{"compound": "zinc-blende InN", "system": "at p = 5 GPa", "method": "r²SCAN", "length of lattice vector a [Å]": 4.944, "calculated density [g/cm^3]": 7.080, "avg. NN distance r_NN [Å]": 2.141, "minimum distance from N to its nearest neighbors [Å]": 2.141, "maximum distance from N to its first-shell neighbors [Å]": 2.141, "(V − V_0)/V_0 [%]": -3.261, "expt.": "InN (cubic, F-43m) at ambient pressure: density = 6.97 g/cm³ (X-ray); InN (zincblende, F-43m) at ambient pressure: a = 4.97 Å"}
{"compound": "LaMgNi2Ga2", "space_group": "P-3m1", "system": "at 3 GPa", "method": "r²SCAN", "length of lattice vector a [Å]": 4.163, "lattice constant c [Å]": 6.974, "calculated density [g/cm^3]": 6.665, "avg. NN distance r_NN [Å]": 2.588, "minimum distance from Ga to its nearest neighbors [Å]": 2.444, "maximum distance from Ga to its first-shell neighbors [Å]": 2.445}